DFT results

At the DFT (PBEsol) level, SrSi2 (P6/mmm) (remark: without LO-TO splitting) shows a highest optical phonon frequency at Γ of 422 cm⁻¹.
At the rev-vdW-DF2 level, MgZnSc4O8 (F-43m) (-1.2% uniaxial strain along [001]) shows an electron band mass of 0.56 m₀.
According to HSE06@PBE, a sheet of GaSe (-1% uniaxial strain along a shortest lattice vector) has a calculated bandgap energy of 2.68 eV.
According to rev-vdW-DF2, Pb2CGe (No. 156) (1 GPa) has a volumetric change of -2.033 %.
At the HSEsol level, BaSrHf2O6 (No. 123) (at the lattice parameters of BaSrTi2O6) shows a calculated smallest direct gap of 5.420 eV.
According to DFT (PBEsol), calcite-type ScBO3 has a Voigt–Reuss–Hill shear modulus of 80.70 GPa, a Young's modulus (Voigt–Reuss–Hill average) of 209.4 GPa, an elastic constant C11 of 339.3 GPa, an elastic constant C12 of 136.8 GPa and an elastic constant C13 of 113.3 GPa.
At the r2SCAN meta-GGA level, NaLaTi2O6 (P4/mmm) shows a calculated bandgap energy of 2.41 eV.
According to DFT-LDA, YTaFe4 (No. 187) (magnetic ordering: ferromagnetic) has a D(E) averaged from about 0.4 eV below to about 0.4 eV above EF of 1.167 states/eV per atom, a degree of spin polarisation around EF of -11.12 % and a largest local spin magnetic moment μ_spin of 1.684 μ_B.
According to DFT (PBE), ordered FeGe0.5Si0.5 (No. 4) (4.5 GPa) has a distance from Fe to its farthest first-shell neighbor of 2.824 Å and a volumetric change of -2.308 %.
At the PBE+D3(BJ) level, PbGeP2 (No. 156) (remark: without LO-TO splitting) shows a highest optical phonon frequency at Γ of 405 cm⁻¹.
According to MACE-MPA-0+D3(BJ) (machine-learned potential), InGa2N3 (No. 44) has a volume of 12.7 Å3/atom.
At the r2SCAN meta-GGA level, MgCd2ZnS4 (No. 156) shows a calculated bandgap energy of 2.02 eV.